First-principles data

At the AM05 level, PdCdSi in Fmmm shows a density of states N(E) averaged over approximately EF ± 0.2 eV of 0.334 states/eV per atom.

According to revPBE, TiNbGe2Si2 in C2, #5 (under biaxial strain of +0.8% in the (100) plane) has a density of states N(E) averaged over approximately EF ± 0.2 eV of 0.303 states/eV per atom.

According to DFT-PBE, CuCo3 in P-6m2, #187 has a density of states N(E) averaged over approximately EF ± 0.2 eV of 1.017 states/eV per atom, a Fermi velocity averaged over the Fermi surface of 2.784 10⁵ m/s, a spin polarization near EF of -69.33 % and a highest spin moment of any atom of 1.732 μ_B.

At the DFT-PBE level, SrTiSi2 in Pmc2_1, #26 (under 4 GPa pressure) shows a density of states N(E) averaged over approximately EF ± 0.2 eV of 0.816 states/eV per atom.

According to DFT-PBEsol, LiZnAuSn in F-43m, #216 has a density of states N(E) averaged over approximately EF ± 0.2 eV of 0.239 states/eV per atom, a Fermi velocity averaged over the Fermi surface of 10.55 10⁵ m/s, a single-crystal elastic constant C11 of 76.55 GPa, a single-crystal elastic constant C12 of 79.04 GPa and a single-crystal elastic constant C44 of 25.37 GPa.

At the DFT-PBE level, LaBiRu2O6 in R32, #155 (under 7.5 GPa pressure) shows a density of states N(E) averaged over approximately EF ± 0.2 eV of 0.505 states/eV per atom, a spin polarization near EF of -70.37 % and a highest spin moment of any atom of 0.775 μ_B.

At the DFT-PBE level, WRuIrCo in Pmmm, #47 (uniaxially strained by -1.5% along [100]) shows a density of states N(E) averaged over approximately EF ± 0.2 eV of 0.512 states/eV per atom and a Fermi velocity averaged over the Fermi surface of 4.744 10⁵ m/s.

According to DFT-PBEsol, a 2D slab of GeSc2Se2Te2 (biaxial strain ε∥ = -0.5%) has a density of states N(E) averaged over approximately EF ± 0.2 eV of 0.291 states/eV per atom.

At the DFT (r2SCAN) level, TaNb2CN2 in Imm2, #44 shows a density of states N(E) averaged over approximately EF ± 0.2 eV of 0.264 states/eV per atom.

At the optB88-vdW level, a sheet of WMoTe2S2 shows a density of states N(E) averaged over approximately EF ± 0.2 eV of 0.334 states/eV per atom.

At the DFT-PBEsol level, Pt3Se4Te2 in C2/m, #12 (under 1.5 GPa pressure) (remark: doubtful) shows a density of states N(E) averaged over approximately EF ± 0.2 eV of 0.314 states/eV per atom.

At the WC level, PaIr3 in Pm-3m shows a density of states N(E) averaged over approximately EF ± 0.2 eV of 0.480 states/eV per atom and a Fermi velocity averaged over the Fermi surface of 6.226 10⁵ m/s.

According to DFT (LDA), Ga2SSe2 in P3m1, #156 (under 3 GPa pressure) has a density of states N(E) averaged over approximately EF ± 0.2 eV of 0.287 states/eV per atom.

At the DFT-PBEsol level, La3Si2 in P4/mbm, #127 (under biaxial strain of -0.8% in the (001) plane) shows a density of states N(E) averaged over approximately EF ± 0.2 eV of 1.132 states/eV per atom.

At the DFT-PBEsol level, ZnCdW2O6 in R32, #155 ((0001) biaxial strain, ε∥ = -4.5%, ε⊥ = 0) shows a density of states N(E) averaged over approximately EF ± 0.2 eV of 0.354 states/eV per atom and an average in-plane normal stress (+ tensile, − compressive) of -33.18 GPa.

According to DFT-PBEsol, antiperovskite Sc3BIn has a density of states N(E) averaged over approximately EF ± 0.2 eV of 0.973 states/eV per atom, a Hill shear modulus of 56.82 GPa, a Young's modulus (Voigt–Reuss–Hill average) of 138.6 GPa, a single-crystal elastic constant C11 of 167.1 GPa, a single-crystal elastic constant C12 of 39.88 GPa and a single-crystal elastic constant C44 of 52.69 GPa.

At the DFT-PBEsol level, a 2D slab of NbSSe (at the lattice parameters of MoSSe) shows a density of states N(E) averaged over approximately EF ± 0.2 eV of 0.905 states/eV per atom.

According to DFT-PBE, WMoO6 in P4/mmm (remark: doubtful) has a density of states N(E) averaged over approximately EF ± 0.2 eV of 0.103 states/eV per atom.

According to DFT-PBE, a 2D slab of TaS2 (biaxial strain ε∥ = -1%) has a density of states N(E) averaged over approximately EF ± 0.2 eV of 0.743 states/eV per atom, a strain energy per atom of 3.470 meV per atom and a mean in-plane stress (σxx + σyy)/2 (negative in compression) of -1.654 N/m.

According to AM05, ordered Al0.5In0.5Cu in P2/m, #10 has a density of states N(E) averaged over approximately EF ± 0.2 eV of 0.343 states/eV per atom and a Fermi velocity averaged over the Fermi surface of 10.14 10⁵ m/s.

According to DFT-PBE, TiN (under 10 GPa pressure) has a density of states N(E) averaged over approximately EF ± 0.2 eV of 0.407 states/eV per atom and a Fermi velocity averaged over the Fermi surface of 7.245 10⁵ m/s.

At the DFT-PBE level, Pt in Fm-3m (+0.8% biaxial strain in the (001) plane) shows a density of states N(E) averaged over approximately EF ± 0.2 eV of 1.775 states/eV per atom, a Fermi velocity averaged over the Fermi surface of 4.319 10⁵ m/s, a strain energy per atom of 1.602 meV per atom and an average in-plane normal stress (+ tensile, − compressive) of 1.878 GPa.

According to DFT-PBEsol, Si4CSn3 in Pm, #6 (uniaxially strained by +1.6% along [100]) has a density of states N(E) averaged over approximately EF ± 0.2 eV of 0.215 states/eV per atom, a strain energy per atom of 1.105 meV per atom and an applied uniaxial stress (σ > 0 for tension) of 1.040 GPa.

According to DFT-PBE, Ge2HfNbO6 in P4/mmm, #123 has a density of states N(E) averaged over approximately EF ± 0.2 eV of 0.358 states/eV per atom.